Calculated properties

Q: What does LDA give for MoZrSi [Pnma] (remark: doubtful: it includes the strain energy of another functional's geometry)?
A: The energy of formation is -0.76 eV per atom.

Q: What does HSE06 give for sphalerite zinc telluride (remark: doubtful: it includes the strain energy of another functional's geometry)?
A: The energy of formation is -0.61 eV per atom.
In experiments on it, the formation enthalpy is -120 kJ/mol, or -0.624 eV/atom (zincblende (B3), 298 K).

Task: estimate the HSE06 result for CaInGeH [P3m1].
Answer: energy of formation -0.34 eV per atom

Task: estimate the PBEsol result for Sr2AuAs [R-3m].
Answer: energy of formation -0.85 eV per atom

Task: estimate the optB88-vdW result for NbV2C [Cmcm].
Answer: energy of formation -0.38 eV per atom

Q: What does rev-vdW-DF2 give for CaSrC4N4S4 [C2] (remark: doubtful: it includes the strain energy of another functional's geometry)?
A: The energy of formation is -0.53 eV per atom.

Q: What does HSE06+D3(BJ) give for Mo2Ti2S5Te3 [P3m1]?
A: The energy of formation is -0.92 eV per atom.

Q: What does LDA give for Zn2GeSiN4 [I-4]?
A: The energy of formation is -0.86 eV per atom.

Task: estimate the MS2 result for ZnCdRb2F6 [Fm-3m].
Answer: energy of formation -2.41 eV per atom

Q: What does HSE06 give for Al3In2Sc2N7 [R3m] (remark: doubtful: it includes the strain energy of another functional's geometry)?
A: The energy of formation is -0.97 eV per atom.

Q: What does r²SCAN give for InAgSSe [Cc]?
A: The energy of formation is -0.56 eV per atom.

Q: What does HSE06 give for MgNbZnNi [F-43m] (remark: doubtful: it includes the strain energy of another functional's geometry)?
A: The energy of formation is -0.01 eV per atom.